Simulation summary

diffusion of the N self-interstitial along the Σ9 (221)[1-10] symmetric tilt grain boundary in rock-salt TiN; RPBE (remark: not checked against measurements); segregation energy from the same defect in bulk TiN (negative if bound): -4.77 eV